According to r²SCAN+rVV10, cubic ZrN(100)/orthorhombic ZrPtGe(001) has a work of separation of 2.41 J/m², a shortest distance across of 2.14 Å and a contact potential of -2.52 eV.